Simulation summary

PBEsol gives CoNiSn2 (P4/mmm) an elastic tensor component C13 of 114.3 GPa, an elastic tensor component C33 of 182.2 GPa, an elastic tensor component C44 of 19.94 GPa, a Drude ħω_p (rms average over x, y and z) of 4.714 eV, a free-carrier plasma energy in the ab plane of 4.899 eV and a ħω_p,c of 4.320 eV. PBEsol gives MoSi2-type Au₂Al an elastic tensor component C13 of 142.5 GPa, an elastic tensor component C33 of 218.2 GPa, an elastic tensor component C44 of 49.02 GPa, a Drude ħω_p (rms average over x, y and z) of 7.373 eV, a free-carrier plasma energy in the ab plane of 7.852 eV and a ħω_p,c of 6.308 eV. PBEsol gives BeHgS2 (R3m) an elastic tensor component C13 of 53.33 GPa, an elastic tensor component C33 of 171.7 GPa, an elastic tensor component C44 of 29.57 GPa, a νH of 0.320, a longitudinal sound velocity vl (polycrystalline) of 4.286 km/s and a transverse elastic wave velocity in the polycrystal of 2.204 km/s. PBEsol predicts that ScGaN2 (R-3m) has an elastic tensor component C13 of 103.8 GPa, an elastic tensor component C33 of 427.9 GPa, an elastic tensor component C44 of 83.40 GPa, a νH of 0.295, a longitudinal sound velocity vl (polycrystalline) of 7.887 km/s and a transverse elastic wave velocity in the polycrystal of 4.251 km/s.